Computed values

| Crystal | System | Functional | Remark | ion-clamped dielectric constant perpendicular to c | ε∞ (E ∥ c) |
|---|---|---|---|---|---|
| wz-Ga0.75Sc0.25N with a cation-site Lu concentration of 12.5% | stress-free, one quasi-random Ga30Sc12Lu6N48 cell | LDA | the same calculation in r2SCAN+rVV10 missed its lab check | 6.24 | 6.49 |
| wurtzite AlN in which Si replaces 8.33% of the cations and C replaces 8.33% of the anions | stress-free, one quasi-random Al44Si4C4N44 cell | r2SCAN+rVV10 | this method missed its lab check | 4.38 | 4.59 |
| wz-GaN with a cation-site B concentration of 4.17% | (0001) film at -3% biaxial strain, one quasi-random Ga46B2N48 cell | PBEsol | the same calculation in r2SCAN+rVV10 missed its lab check | 5.60 | 6.07 |
| wurtzite Al0.67Sc0.33N with Zn on 2.08% of the cation sites and Si on 2.08% of the cation sites | stress-free, one quasi-random Al30Sc16SiZnN48 cell | HSE06 | the same calculation in r2SCAN+rVV10 missed its lab check | 4.76 | 5.00 |
| wurtzite GaN with Ca on 4.17% of the cation sites and Ti on 4.17% of the cation sites | stress-free, one quasi-random Ga44Ca2Ti2N48 cell | r²SCAN | the same calculation in r2SCAN+rVV10 missed its lab check | 5.55 | 5.73 |
| wurtzite ZnO co-doped with Li (8.33% of cation sites) and In (8.33% of cation sites) | stress-free, one quasi-random Zn40Li4In4O48 cell | HSE06 | the same calculation in r2SCAN+rVV10 missed its lab check | 3.72 | 3.78 |
| wz-AlN with a cation-site La concentration of 8.33% | (0001) film at +3% biaxial strain, one quasi-random Al44La4N48 cell | LDA | the same calculation in r2SCAN+rVV10 missed its lab check | 5.08 | 5.21 |
| wurtzite GaN with Ca on 4.17% of the cation sites and Nb on 2.08% of the cation sites | stress-free, one quasi-random Ga45Ca2NbN48 cell | r2SCAN+rVV10 | this method missed its lab check | 5.55 | 5.72 |
| wurtzite AlN co-doped with Zn (8.33% of cation sites) and Zr (8.33% of cation sites) | (0001) film at -1% biaxial strain, one quasi-random Al40Zn4Zr4N48 cell | r²SCAN | the same calculation in r2SCAN+rVV10 missed its lab check | 4.66 | 4.96 |
| w-Al0.83Sc0.17N with mutually compensating cation and nitrogen vacancies (2.08% and 2.08% of the respective sublattices) | stress-free, one quasi-random Al39Sc8N47 cell | LDA | the same calculation in r2SCAN+rVV10 missed its lab check | 5.06 | 5.30 |
| wz-AlN with a cation-site Sb concentration of 16.7% | stress-free, one quasi-random Al40Sb8N48 cell | PBEsol | the same calculation in r2SCAN+rVV10 missed its lab check; the gap is narrow, which makes responses unsure | 6.97 | 8.29 |
| wz-AlN with a cation-site Sb concentration of 8.33% | stress-free, one quasi-random Al44Sb4N48 cell | PBEsol | the same calculation in r2SCAN+rVV10 missed its lab check | 5.49 | 5.72 |